{"compound": "amorphous mixed oxide of indium, gallium and zinc in the atomic proportions 5:1:6", "system": "Zn atom (bonded to 5 O; 2.96 Å from the defect) at interstitial H (charge -1; as H on metal; nearest metals In at 1.9 Å, In at 1.9 Å, In at 2.8 Å, Zn at 3.0 Å and Zn at 3.2 Å)", "method": "r2SCAN", "remark": "such values missed their lab check; a learned potential made the glass; usually not the lowest form at this charge; the sign means little, as η is near 1", "C_Q (e²qQ/h) of ⁶⁷Zn [MHz]": -10.6, "quadrupolar asymmetry": 0.92}
{"compound": "Ti2TlC", "space_group": "P63/mmc", "system": "r2SCAN-relaxed structure", "method": "r2SCAN with spin–orbit coupling + Boltzmann transport with a constant mean free path", "remark": "not checked against measurements", "[ρ(B) − ρ(0)]/ρ(0) (orbital, B ⊥ J, mean of three axes, Bλ = 100 T nm) [%]": 2.1, "[ρ(B) − ρ(0)]/ρ(0) (orbital, B ⊥ J, mean of three axes, Bλ = 1000 T nm) [%]": 67, "longitudinal orbital MR ratio [ρ(B) − ρ(0)]/ρ(0) at Bℓ = 100 T nm, three-axis mean [%]": 0.17, "longitudinal orbital MR ratio [ρ(B) − ρ(0)]/ρ(0) at Bℓ = 1000 T nm, three-axis mean [%]": 3.9}
{"compound": "AlN", "space_group": "P63mc", "system": "lattice Al atom given an initial recoil energy, wurtzite structure, bonded to 4 N, 192-atom cell at 0 K, kicked along [-0.7 1 -0.3 0.12], 50° from pointing at a bonded neighbour, on a line that passes 0.8 Å from the Al atom 3.0 Å ahead", "method": "r2SCAN molecular dynamics", "remark": "not checked against measurements", "E_stored (relaxed defects, E_PKA = 39.1 eV) [eV]": 11.65, "E_stored (relaxed defects, E_PKA = 42.8 eV) [eV]": 11.66}
{"compound": "low-density non-crystalline InGaZnO4 (mass density 5.53 g/cm³)", "system": "In atom (bonded to 6 O; 2.56 Å from the defect) at interstitial H (charge +1; as a hydroxyl; nearest metals Zn at 2.4 Å, Ga at 2.5 Å, Ga at 2.5 Å, In at 2.6 Å and In at 3.0 Å)", "method": "r2SCAN", "remark": "not checked against measurements; a learned potential made the glass; without the cell's charged background, about 0.2 eV higher per unit of positive charge; with the core hole its sign may differ", "initial-state In 1s binding energy relative to the average for indium in the defect-free film [eV]": 0.23, "defect-induced initial-state shift in the In 1s binding energy of the same atom [eV]": 0.05}
{"compound": "the gas-phase dissociative ionization e⁻ + Zr(OMe)3(SMe) → Zr(OMe)3⁺ + SMe + 2 e⁻", "method": "ωB97M-V//ωB97X-D3(BJ)", "remark": "not checked against measurements", "thermodynamic energy threshold E_thr at 0 K [eV]": 9.50}
{"compound": "amorphous MoO3 with 4.1 OH per nm² (a model of molybdenum's native oxide)", "system": "reaction Hf(OtBu)4 → Hf(OtBu)3* + OtBu* (Hf(OtBu)4 = tetrakis(tert-butoxo)hafnium), 1.46 nm² cell, gas at 10 Pa", "method": "transition-state theory on r2SCAN+rVV10", "remark": "this method missed its lab check on sticking probabilities; crowded by its periodic images; from a constrained structure, not a true saddle; one patch of a glass that a learned potential made; the product can fall back, so it assumes a further step that takes 1 s; with estimated vibrations", "log10 of the net rate per site in s⁻¹ at 150 °C, ignoring competing reactions": 3.7, "log10 of the net rate per site in s⁻¹ at 250 °C, ignoring competing reactions": -0.2, "log10 of the net rate per site in s⁻¹ at 350 °C, ignoring competing reactions": -3.0, "log10 of the net rate per site in s⁻¹ at 450 °C, ignoring competing reactions": -5.0}
{"compound": "substitutional N on the O site in amorphous Ga-Zn-O (Ga:Zn = 5:1)", "system": "site: O, original bonds: O–Ga 1.82 Å, O–Ga 1.84 Å, O–Ga 1.95 Å", "method": "r2SCAN", "remark": "a learned potential made the glass; not checked against measurements, and a related check on crystals missed; a single hole may be bound too weakly; one site in one model; may include the glass's own relaxation", "(0/-1) acceptor level below the conduction band [eV]": 0.82, "acceptor ionization energy (0/-1) [eV]": 1.29}
{"compound": "formation of Mo(NH2O)(OH)I2 from MoO2I2 and NH3 via gas-phase addition", "method": "ωB97X-D3(BJ)", "transition-state entropy at 298 K and 1 bar (relative to the separated reactants, triplet path, step 1 of 2) [J/(mol K)]": -123.8, "zero-point contribution to the transition-state enthalpy (relative to the separated reactants, triplet path, step 1 of 2) [kJ/mol]": 6.7}
{"compound": "one strontium atom on an unsupported 1H-MoS2 monolayer with a pair of sulfur vacancies stacked directly above one another in the two faces", "system": "at its landing site", "method": "r2SCAN+rVV10", "remark": "this method missed its lab check", "out-of-plane distance from the center plane of the sheet [Å]": 2.81}
{"compound": "β-Ga2O3", "space_group": "C2/m", "system": "missing O atom, O site, CN = 3 (Ga), d_avg = 1.87 Å, M = 1 μB (q = +1), 0 μB (q = 0), metastable at q = +1", "method": "HISS", "remark": "one charge is never the lowest (negative U); the host also self-traps holes; such values missed their lab check", "PL FWHM (0 K, hole capture, initial charge 0) [eV]": 0.54}
{"compound": "YMgTl", "space_group": "P-62m", "system": "r2SCAN structure", "method": "PBEsol + Boltzmann transport with a constant relaxation time", "remark": "the same calculation in r2SCAN missed its lab check on Hall coefficients for a constant mean free path; the mean Hall coefficient's sign depends on the scattering that is assumed; so anisotropic that a polycrystal's value can lie far from the mean", "295 K ordinary Hall coeff. (low field, B along a, − for electrons, + for holes) [×10⁻¹⁰ m³/C]": -32.0, "normal Hall coefficient at 295 K in a weak magnetic field parallel to c (negative for n-type conduction) [×10⁻¹⁰ m³/C]": 217, "ordinary Hall effect (OHE) coefficient averaged over orientations at 295 K (weak field, negative for electrons) [×10⁻¹⁰ m³/C]": 51.1}
{"compound": "interstitial N at the coincidence interface of Al-terminated θ-CuAl2(001) with Ti(0001)", "system": "area per solute 1.08 nm², surface cell ratio 3:15, relative rotation 15°, residual Ti strain 0.1% / -3.6%", "method": "r2SCAN", "remark": "not checked against measurements; an idealized interface, with no sites tried inside the Ti; the partner has distorted; the host has moments that may be an artifact; the interface was relaxed in a higher electronic state; may not be fully relaxed; the conductor would break within itself first", "interstitial-solute segregation energy to the CuAl2 fracture surface from bulk CuAl2 (negative for favorable segregation) [eV]": -0.13}
{"compound": "gas-phase reaction between WCl6 and CH3 yielding WCl5 and CH3Cl by abstraction", "method": "transition-state theory with Eckart tunneling on PW6B95-D3(BJ)//ωB97X-D3(BJ)", "remark": "not checked against measurements; overstated, as the saddle lies below the reactants; strong spin-orbit coupling is left out", "log10 of the high-pressure-limit rate constant (cm³ molecule⁻¹ s⁻¹) at 100 °C": -10.0, "log10 of the high-pressure-limit rate constant (cm³ molecule⁻¹ s⁻¹) at 200 °C": -10.2, "log10 of the high-pressure-limit rate constant (cm³ molecule⁻¹ s⁻¹) at 300 °C": -10.4, "log10 of the high-pressure-limit rate constant (cm³ molecule⁻¹ s⁻¹) at 400 °C": -10.4}
{"compound": "H2O adsorbed on bare β-Si3N4(0001)", "system": "coverage 0.67 per nm², intact", "method": "HSE06-D3//r2SCAN+rVV10", "remark": "not checked against measurements; the search probably missed a loosely bound state; the surface is metastable, as it has a lower form; at best metastable, as a reacted form is lower in r2SCAN+rVV10", "ΔE_ads (negative means binding) [eV]": 1.20}
{"compound": "(32-51) TB in hcp-Hf", "method": "r2SCAN + Landauer transport", "remark": "this method missed its lab check", "specific resistance [fΩ m²]": 1.98, "electron reflection coefficient R (mean) [%]": 50.5, "Landauer conductance per unit area [×10¹⁵ S/m²]": 0.2559}
{"compound": "gaseous RuCl2Br2⁻", "system": "quartet, anion of: dibromodichlororuthenium", "method": "PBE0-D3(BJ)//ωB97X-D3(BJ)", "electronic energy difference (sextet minus quartet) [eV]": 0.07, "electronic spin-state splitting E_doublet − E_quartet [eV]": 0.42}
{"compound": "Si-terminated hexagonal MoSi2(10-11) surface with a layer of adsorbed P atoms", "system": "surface cell area 1.07 nm²", "method": "r2SCAN+rVV10//rev-vdW-DF2", "remark": "not checked against measurements; the surface itself rearranges", "mean reaction energy per adsorbate for forming the adlayer from PH3(g) and H2(g), at 7.5 nm⁻² [eV]": -0.83, "mean reaction energy per adsorbate for forming the adlayer from PH3(g) and H2(g), at 9.4 nm⁻² [eV]": -0.72, "mean reaction energy per adsorbate for forming the adlayer from PH3(g) and H2(g), at 11.2 nm⁻² [eV]": -0.62, "mean reaction energy per adsorbate for forming the adlayer from PH3(g) and H2(g), at 13.1 nm⁻² [eV]": -0.49, "mean reaction energy per adsorbate for forming the adlayer from PH3(g) and H2(g), at 15.0 nm⁻² [eV]": -0.37}
{"compound": "gas-phase ion-pair formation e⁻ + ZnMe(Me-amd) → ZnMe⁺ + Me-amd⁻ + e⁻", "system": "Me-amd: N,N'-dimethylacetamidinato", "method": "r2SCAN-D4//ωB97X-D3(BJ)", "remark": "not checked against measurements", "thermodynamic energy threshold E_thr at 0 K [eV]": 9.34}
{"compound": "adsorption structure of ClF3 on unterminated cubic TaN(100), distorted", "system": "coverage 0.65 per nm², reacted: split into Cl (on Ta) and 3 × F (on Ta), 3 Cl-F bonds opened", "method": "vdW-DF2", "remark": "the same calculation in r2SCAN+rVV10 missed its lab check; the clean slab has a lower form in this method; the thin slab distorts; the surface is metastable, as it has a lower form", "reactive chemisorption energy, gas-phase reference (negative = exothermic) [eV]": -15.16}
{"compound": "thermal ALD of RuAl on Al-terminated RuAl(100) from [RuCl2(CO)3]2, then AlH3(N(CH3)3)", "system": "doses: 10 Pa for 2 s then 100 Pa for 10 s, with 5 s purges", "method": "a mean-field microkinetic model on rev-vdW-DF2 (worse than guessing on published processes)", "remark": "this model missed its lab check; growth from the precursor alone may be false; the model has no sink for the precursor's carbon, so any that stays limits growth; some by-products' volatility is assumed; unlimited, CVD-like growth from an endless supply of gas, off the film's composition, with solid Al2O3 favoured; the co-reactant alone keeps depositing its own metal", "net growth per cycle (GPC) of Al at 400 °C [atoms/nm²]": 120000, "net growth per cycle (GPC) of Ru at 400 °C [atoms/nm²]": 0.16}
{"compound": "gaseous ZrF4(CO)", "system": "name: carbonyltetrafluorozirconium", "method": "ωB97X-D3(BJ)", "net atomic charge of zirconium in the Hirshfeld scheme [e]": 0.93, "Hirshfeld charge per F atom [e]": -0.27, "charge on the carbonyl ligand from Hirshfeld population analysis [e]": 0.16}
{"compound": "sinoite (Si2N2O)", "system": "N antisite on the O site, charge -1, atom: N with 2 Si at 1.62 Å, part of the defect", "method": "r2SCAN", "ground-state q_Bader(N) [e]": -2.23, "change in N Bader charge relative to the perfect crystal [e]": 0.08}
{"compound": "substitutional Ti on the Al site at the Σ5 (310)[001] symmetric tilt grain boundary in L1₂-ordered Al3Sc", "system": "substituted for the most compressed Al atom, one solute atom per 1.06 nm² of grain boundary", "method": "r2SCAN", "remark": "not checked against measurements", "ΔE_seg from a substitutional site in bulk Al3Sc (negative = attractive) [eV]": 0.31}
{"compound": "hexagonal InN", "system": "Al on the In site, uncharged defects, concentration 1×10^20 cm^-3", "method": "PBEsol (partly with r2SCAN force constants) + T-matrix and Boltzmann transport", "remark": "the same calculation in r2SCAN missed its lab check; the host's gap nearly or wholly closes in this functional", "lattice thermal conductivity perpendicular to the c axis at 300 K [W/(m K)]": 61.9, "κ_L ∥ c at 300 K [W/(m K)]": 65.7}
{"compound": "wurtzite polymorph of AlN with As substituting for 8.33 of every 100 anions", "system": "variable-cell relaxation to zero stress, Al48N44As4 supercell", "method": "HSE06", "remark": "this method missed its lab check", "theoretical E_gap (counting any defect levels) [eV]": 4.2}
{"compound": "a-HfO2 slab with 6.7 surface OH per nm²", "system": "reaction [C5H13O2Si]* + Ru(tmm)(CO)3 → [C5H13O2Si]Ru(tmm)(CO)2* + CO (Ru(tmm)(CO)3 = tricarbonyl(trimethylenemethane)ruthenium) at a full inhibitor layer of trimethoxy(propyl)silane (bound by Si(nPr)(OMe)3 + H* → SiC5H13O2* + CH4O; 2.5 per nm²), lateral cell area 1.19 nm², under 10 Pa of gas", "method": "transition-state theory on rev-vdW-DF2//r2SCAN+rVV10", "remark": "not checked against measurements; one patch of a glass that a learned potential made; with estimated vibrations", "Arrhenius activation energy referenced to the adsorbed state at 250 °C [eV]": 1.83, "base-10 logarithm of the unimolecular rate constant from the adsorbed state in s⁻¹ at 250 °C": -4.4, "log10 of the back-reaction rate constant in s⁻¹ at 250 °C": 11.4, "decadic logarithm of the reaction probability per incident molecule at 250 °C": -18.9}
{"compound": "dissociative attachment process e + PHBr2 → H⁻ + PBr2 in the gas phase", "method": "PBE0-D3(BJ)//ωB97X-D3(BJ)", "remark": "not checked against measurements", "thermodynamic energy threshold E_thr at 0 K [eV]": 2.32}
{"compound": "bare Cu(111)", "system": "reaction [C4H9S]* + Hf(NEtMe)4 → NEtMe* + [C4H9S]Hf(NEtMe)3* (Hf(NEtMe)4 = tetrakis(ethylmethylamido)hafnium) at a full inhibitor layer of butanethiol (bound by BuSH → C4H9S* + ½ H2; 6.1 per nm²), less one molecule per cell,, 1.48 nm² cell", "method": "optB88-vdW//r2SCAN+rVV10", "remark": "not checked against measurements; a product has no bond to the surface, and might desorb; a surface atom is drawn up, over an unknown barrier", "reaction energy from the separated reactants to the adsorbed products [eV]": 0.89}
{"compound": "Ru", "space_group": "P63/mmc", "system": "P diffusing interstitially, highest-energy TS for 3D migration, P neighbors: 4 Ru", "method": "r2SCAN", "closest P-Ru contact [Å]": 2.04, "shortest distance from P to any Ru site of the undistorted host lattice [Å]": 1.42, "site-to-site distance d for the P jump [Å]": 1.57}
{"compound": "bare Rh(111)", "system": "Al atom (bonded to 2 Cl and C, and to 3 Rh of the surface) of intact adsorbed AlMeCl2, coverage 1.01 per nm²", "method": "RPBE ΔSCF on r2SCAN+rVV10 geometries", "remark": "its lab check passed, but had no case like this; its calibration, in a metal, may not carry over", "Al 2p3/2 binding energy (referenced to the Fermi level, calibrated to one measured line) [eV]": 73.39}
{"compound": "disordered RuO2 on Ru(0001) with an OH density of 3.8 nm⁻² (ruthenium native-oxide model)", "system": "reaction OH* + H2 → H* + H2O, 1.57 nm² supercell", "method": "optB88-vdW//r2SCAN+rVV10", "remark": "not checked against measurements; its electronic state is in doubt; one patch of a glass that a learned potential made", "reaction energy from the separated reactants to the adsorbed products [eV]": -0.66, "overall energy change of reaction from isolated reactants to isolated products [eV]": 0.50, "ΔE_des (gaseous product) [eV]": 1.16}
{"compound": "an O vacancy in amorphous In-Ga-Zn oxide (In:Ga:Zn = 3:2:1)", "system": "174-atom sample no. 8, Fermi level at the conduction band minimum, against ½O2", "method": "HISS", "remark": "a learned potential made the glass; not checked against measurements", "formation energy at the most stable site in charge state +2 [eV]": 3.28, "formation energy at the most stable site in charge state 0 [eV]": 2.52}